First-principles data

Formula, Symmetry, System, Method, Result
K5Sr2Bi3, I4/mmm, -, PBEsol, ΔE_f -0.55 eV/atom
orthorhombic MgPb2S2Se, Imm2, biaxially strained by +0.5% in the (100) plane, HSE06, theoretical E_g 1.24 eV